Calculated properties

SiO2(101) (α-cristobalite, 4.9 single silanols/nm²), band of the Hf-O stretch of O bonded to Hf (one mode per cell) at the reacting site after the step O-HfCl3* + O → O-HfOCl2* + Cl (earlier: HfCl4 binds at O-H and loses Cl as HCl), 1.6 nm² surface cell by r2SCAN+rVV10 (remark: such values missed their lab check in r2SCAN+rVV10; the product may have lower forms) => harmonic vibrational frequency 585 cm^-1, harmonic wavenumber ν̃ of the deuterated analogue (D instead of H) 587 cm^-1